r2SCAN meta-GGA predicts that YbHf2Ta3Ge3 in P4/nmm has a net magnetic moment of 0.00 μB/atom.
r²SCAN linear response, mean field predicts that CsZnFeTe$_3$ in #40 has a mean-field Néel temperature by linear response of 1579 K.